Simulation summary

DFT (r2SCAN) run on Ba3BiO [Pm-3m] finished: intrinsic resistivity at 300 K = 42.3 μΩ·cm
DFT (r2SCAN) run on monoclinic V5C2 [No. 15] finished: intrinsic resistivity at 300 K = 74.4 μΩ·cm
DFT (r2SCAN) run on monoclinic Pt3Si [No. 12] finished: intrinsic resistivity at 300 K = 28.2 μΩ·cm
DFT-PBEsol run on orthorhombic ordered Sr0.25Ca0.75Si [No. 25] finished: intrinsic resistivity at 300 K = 40.7 μΩ·cm
DFT (r2SCAN) run on rhombohedral Hf5Ga2C3 [No. 166] finished: intrinsic resistivity at 300 K = 21.2 μΩ·cm
DFT (r2SCAN) run on rhombohedral ordered Hf0.2Zr0.8C [No. 166] finished: intrinsic resistivity at 300 K = 17.3 μΩ·cm
DFT (r2SCAN) run on monoclinic Pr2IrZn [No. 11] finished: intrinsic resistivity at 300 K = 59.9 μΩ·cm
DFT (r2SCAN) run on Zr2CuGe4 [Cmcm] finished: intrinsic resistivity at 300 K = 28.1 μΩ·cm
DFT (r2SCAN) run on tetragonal Tb2PtGa4Si2 [No. 139] finished: intrinsic resistivity at 300 K = 33.7 μΩ·cm
DFT (r2SCAN) run on Cu2Se3 [Pmma] finished: intrinsic resistivity at 300 K = 68.7 μΩ·cm
DFT-PBEsol run on cubic NdSb [No. 225] finished: intrinsic resistivity at 300 K = 21.8 μΩ·cm
DFT (r2SCAN) run on rhombohedral Sc3Ti5N8 [No. 166] finished: intrinsic resistivity at 300 K = 23.2 μΩ·cm
DFT (r2SCAN) run on orthorhombic La2PdCu3 [No. 69] finished: intrinsic resistivity at 300 K = 36.2 μΩ·cm
DFT-PBEsol run on Sr2Pd2Cd [Immm] finished: intrinsic resistivity at 300 K = 10.6 μΩ·cm
DFT (r2SCAN) run on monoclinic Zr4Ta2C5 [No. 12] finished: intrinsic resistivity at 300 K = 23.6 μΩ·cm
DFT (r2SCAN) run on monoclinic Sc6Te2Se [No. 12] finished: intrinsic resistivity at 300 K = 82.3 μΩ·cm
DFT (r2SCAN) run on orthorhombic ZrTaSi [No. 62] finished: intrinsic resistivity at 300 K = 31.8 μΩ·cm
DFT (r2SCAN) run on orthorhombic Sc4AsTe3 [No. 65] finished: intrinsic resistivity at 300 K = 45.0 μΩ·cm
DFT (r2SCAN) run on orthorhombic Zr4BN [No. 74] finished: intrinsic resistivity at 300 K = 32.4 μΩ·cm
DFT-PBEsol run on rhombohedral TaSe [No. 166] finished: intrinsic resistivity at 300 K = 91.4 μΩ·cm
DFT (r2SCAN) run on monoclinic Ca2PdCu [No. 11] finished: intrinsic resistivity at 300 K = 9.1 μΩ·cm
DFT (r2SCAN) run on orthorhombic HfTi2N [No. 65] finished: intrinsic resistivity at 300 K = 21.1 μΩ·cm
DFT (r2SCAN) run on tetragonal Al5Si [No. 123] finished: intrinsic resistivity at 300 K = 4.7 μΩ·cm
DFT (r2SCAN) run on trigonal ordered Hf1.5Ti0.5InC [No. 156] finished: intrinsic resistivity at 300 K = 12.7 μΩ·cm
DFT (r2SCAN) run on rhombohedral Li3In2 [No. 166] finished: intrinsic resistivity at 300 K = 11.7 μΩ·cm
DFT (r2SCAN) run on monoclinic Y8As3S4 [No. 12] finished: intrinsic resistivity at 300 K = 45.2 μΩ·cm
DFT (r2SCAN) run on rock-salt ZrN [Fm-3m] finished: intrinsic resistivity at 300 K = 14.4 μΩ·cm [experimental value: resistivity 21 μΩ cm (fcc)]
DFT (r2SCAN) run on orthorhombic FeAl3Si2 [No. 60] finished: intrinsic resistivity at 300 K = 74.8 μΩ·cm
DFT (r2SCAN) run on Pd3Si [Pnma] finished: intrinsic resistivity at 300 K = 24.1 μΩ·cm
DFT (r2SCAN) run on Ca2Cu2Si3 [Cmcm] finished: intrinsic resistivity at 300 K = 27.4 μΩ·cm
DFT (r2SCAN) run on rhombohedral Dy4S3 [No. 166] finished: intrinsic resistivity at 300 K = 51.6 μΩ·cm
DFT (r2SCAN) run on orthorhombic YPd [No. 62] finished: intrinsic resistivity at 300 K = 26.8 μΩ·cm